Calculated properties

RbAgMn2Br8 (P-3) by r²SCAN+U+rVV10 -> density of states at the Fermi energy 0.20 per eV per atom
BaGa3Pd (No. 107) by DFT-r2SCAN -> density of states at the Fermi energy 0.43 per eV per atom
Ge3PdSc3 (No. 12) by DFT-r2SCAN -> density of states at the Fermi energy 0.41 per eV per atom
Rh3Sb2Sr2 (No. 12) by DFT-r2SCAN -> density of states at the Fermi energy 0.54 per eV per atom